Simulation summary

LaScTa2O8 (P2, no. 3) by DFT-HSE06 → mixing energy relative to LaTaO4 and ScTaO4 in the P2/c structure 51.27 meV per atom